| crystal | system | functional | remark | result |
|---|---|---|---|---|
| Cmc21 Cs2S3(110) on P21/c Ba3P14(011) | - | r2SCAN+rVV10 | - | work of separation W_sep 0.38 J/m²; shortest nearest-neighbor distance across the interface 3.05 angstrom; potential step due to the interface dipole -1.00 eV |
| monolayer MoTe2 on ZrC(100) | - | r2SCAN+rVV10 with HSE06 band edges | this method failed a lab check: a barrier's change between two contacts, against spectra | ΦBn 0.347 eV; ΦBp 1.029 eV |
| film of Ga2Ge2O7 on 4H-SiC | - | r2SCAN with hybrid band edges | a learned potential made the glass; this method failed a lab check: barrier for electrons | conduction band offset (insulator relative to the semiconductor) -0.615 eV |
| Ga in place of Ge or Si at the interface of Si0.75Ge0.25 on Si(110) | 1.19×10¹⁴ per cm² | r2SCAN | the alloy is an ordered stand-in | energy difference ΔE for Si-site substitution in bulk-like Si, measured from the main interface site 0.13 eV; substitutional impurity energy in the fifth atomic plane of silicon, referenced to the principal interfacial site 0.12 eV; energy difference ΔE (substitutional site in the 3rd Si atomic plane minus main interfacial site) 0.11 eV; energy with respect to the main interfacial site when replacing Si in the first atomic layer of silicon 0.04 eV; energy with respect to the main interfacial site when replacing silicon in the first atomic layer of Si0.75Ge0.25 0.02 eV; dopant energy on the Ge lattice site in the second Si0.75Ge0.25 atomic layer from the interface, relative to the primary interface site 0.02 eV |